Ga3Sb2As (P3m1, no. 156) | GGA-PBEsol | average volume per atom: 27 A^3/atom
InGaPSb (P3m1, no. 156), biaxially strained by -1.2% in the (0001) plane | PBE+D3(BJ) | average volume per atom: 27 A^3/atom
Pt3CoGeSi3 (Pm), -1% biaxial strain in the (001) plane | PET-OMat-S (machine-learned potential) | average volume per atom: 15 A^3/atom
ordered W0.5Mo0.5S2 (P-6m2, no. 187) | rVV10 | average volume per atom: 19 A^3/atom